{"formula": "cubic Na3VTe4", "sg": "P-43m, No. 215", "xc": "hybrid DFT (HSE06)", "E_f [eV atom⁻¹]": -0.7}
{"formula": "trigonal MgHgZn4Te6", "sg": "P3m1, No. 156", "xc": "DFT (LDA)", "E_f [eV atom⁻¹]": -0.3}
{"formula": "monoclinic Bi4STe5", "sg": "Cm, No. 8", "xc": "r2SCAN+D3(BJ)", "E_f [eV atom⁻¹]": -0.3}
{"formula": "tetragonal Mg8Ag6AlSn", "sg": "I4/mmm, No. 139", "xc": "DFT (PBEsol)", "E_f [eV atom⁻¹]": -0.2}
{"formula": "orthorhombic CsTlPdSe2", "sg": "Imm2, No. 44", "xc": "DFT (PBEsol)", "E_f [eV atom⁻¹]": -0.6}
{"formula": "monoclinic Ag8Sn2Sb", "sg": "C2/m, No. 12", "xc": "DFT (r2SCAN)", "E_f [eV atom⁻¹]": 0.1}
{"formula": "tetragonal AgNi3Al4", "sg": "P4/mmm, No. 123", "xc": "hybrid DFT (HSE06)", "E_f [eV atom⁻¹]": -0.5}
{"formula": "rhombohedral LuScO3 (lutetium scandium oxide)", "sg": "R3m, No. 160", "xc": "DFT (PBEsol)", "E_f [eV atom⁻¹]": -3.6}